Computed values

TlSbS2 [#8]
functional: HSE06
calculated electronic band gap: 0.47 eV
experiment: TlSbS2 (P-1): band gap 1.54 eV (300 K, indirect, electroabsorption)

KAsO2 [Pbcm]
functional: r²SCAN
mh* along the heaviest direction: 7.96 m₀
vertical energy spacing from the valence band edge to the next band below: 0.01 eV
smallest vertical gap to the next band up among states near the conduction band edge: 0.00 eV
minimum energy spacing between the highest and second-highest valence bands near the band edge: 0.00 eV
mean effective mass m* of the heavier charge carrier: 7.21 m₀
electron–hole mass asymmetry (larger mean mass divided by smaller): 3.10

SiClF2 [#2], gap: HSE06, wavelength: 589, thickness: 500
functional: r²SCAN with independent particles and HSE06's gap, where absorption reaches 1 per μm
photon energy at which the absorption coefficient reaches 1 μm⁻¹: 2.89 eV

MnHfB4 [#65]
functional: LDA
R(58.4 nm) from TDDFT: 33.8 %
R(30.4 nm) from TDDFT: 1.6 %
absorption length at 58.4 nm (TDDFT): 7.2 nm
absorption length at 30.4 nm (TDDFT): 12.8 nm